Computed values

RPBE//rev-vdW-DF2 run on formation of 2 CCC* from open-chain C6* on NbSi2(10-12) with Si termination, chain-C6: a chain of bare carbon atoms (remark: not checked against measurements; the surface itself rearranges) finished: ΔEr (each adsorbed species calculated separately) = -0.44 eV